Calculated properties

potassium gold tin germanide K₂Au₈SnGe₃ (Fmm2); DFT (PBE); Ge–neighbour distance averaged over the 8 closest atoms: 2.871 angstrom
Pd2SiGe (Pmc21); DFT (PBEsol); Ge–neighbour distance averaged over the 8 closest atoms: 2.618 angstrom
potassium gold tin germanide KAu₄SnGe (Ima2); DFT (PBE); Ge–neighbour distance averaged over the 8 closest atoms: 2.874 angstrom
Pt2SiGe (Pmc21); DFT (PBEsol); Ge–neighbour distance averaged over the 8 closest atoms: 2.655 angstrom